trigonal Hg3Zn3S4Se2 (space group #156); PBEsol; cell volume per atom: 23.2 Å³/atom
tetragonal Pb3CdSSe3 (space group #99), (001)-plane biaxial strain: +1%; PET-OMat-S (machine-learned potential); cell volume per atom: 28.3 Å³/atom
CdI2-type silicon disulfide (space group #164), at 8 GPa; r²SCAN+D3(BJ); electron effective mass m*: 0.33 m_e
trigonal ordered In0.5Ga0.5P (space group #156), (0001)-plane biaxial strain: -1.5%; HSE06; computed lowest direct bandgap: 1.576 eV [experimental value: unstrained In0.5Ga0.5P (alloy, F-43m): band gap = 1.85 eV (direct)]
triclinic Au4TeSeS6 (space group #1); LAK; electron effective mass m*: 0.96 m_e
monoclinic PdSiSe3 (space group #12), uniaxial strain ∥ [100]: +2%; HSE06; computed electronic band gap: 1.90 eV
orthorhombic CoAu5 (space group #65); N12 (remark: not the ground state); density of states within about 0.2 eV of the Fermi energy: 0.651 states/eV per atom; near-EF spin polarization: -55.42 %; highest spin moment of any atom: 1.608 Bohr magnetons; magnetocrystalline anisotropy energy E_MCA (positive favors an easy axis): -0.011 meV atom⁻¹; MAE density (easy axis if positive): -0.104 MJ/m³; orbital magnetic moment of the most magnetic element: 0.086 Bohr magnetons
PbBPO5 (space group P3121), +2.4% biaxial strain in the (10-10) plane; mBEEF; computed electronic band gap: 4.89 eV